{"formula": "Ti₃MoAl₂", "sg": "P3̄m1", "case": "+0.75% uniaxial strain along [0001]", "xc": "HSE06 hybrid DFT", "theoretical energy gap [eV]": 0.00}